Calculations on GaAl7Cd6Pt2Sr4 [I-42m, No. 121] with HSE06 yield a volume of 23.1 Å³/atom. With r²SCAN, we obtain for Sc3Te2Se2 [C2/m, No. 12] a volume of 25.4 Å³/atom. With GGA-PBEsol, we obtain for InPdTb [P-62m, No. 189] a volume of 21.2 Å³/atom. Calculations on AlGa2Zr [I-4m2, No. 119] with r2SCAN+SOC yield a volume of 17.3 Å³/atom. With GGA-PBEsol, we obtain for Ga6Sn [P4/nbm] a volume of 19.4 Å³/atom. Calculations on Zn2PtTi5 [I4/mmm, No. 139] with GGA-PBEsol yield a volume of 15.2 Å³/atom. With GGA-PBEsol, we obtain for Ba2Se3S [P1, No. 1] a volume of 31.1 Å³/atom. With GGA-PBEsol, we obtain for NiScP [Pnma, No. 62] a volume of 13.6 Å³/atom. Calculations on Co4Fe4Pd3PtNi4 [C2/m] with EAM (force field) yield a volume of 12.1 Å³/atom. With MACE-MPA-0 (machine-learned potential), we obtain for InNi6V [P4/mmm, No. 123] a volume of 12.1 Å³/atom. With r²SCAN, we obtain for Sr3In4Ga2 [C2/m] a volume of 28.7 Å³/atom. Calculations on Al4GaInAs6 [Cm, No. 8] with GFN1-xTB (tight binding) yield a volume of 22.5 Å³/atom. Calculations on Al2Ni2TaGe [I4/mmm, No. 139] with r²SCAN yield a volume of 13.3 Å³/atom. Calculations on KFeAlH6 [C2] with r²SCAN yield a volume of 10.3 Å³/atom. Calculations on HfZr2Ga2 [P4/mbm] with r2SCAN+rVV10 yield a volume of 19.5 Å³/atom. Calculations on PtCo8Rh2 [C2/m, No. 12] with MACE-MPA-0 (machine-learned potential) yield a volume of 12.2 Å³/atom.